Simulation summary

| formula | space group | theory | mean density of states in a window of roughly ±0.4 eV centred on E_F [states/eV per atom] | direction-averaged ω_p [eV] | product of resistivity and electron mean free path, averaged over directions [10⁻¹⁶ Ω m²] | ΔE relative to P4/nmm [meV/atom] |
|---|---|---|---|---|---|---|
| AlW | Pm-3m | AM05 | 1.094 | 7.708 | 5.028 | 457.9 |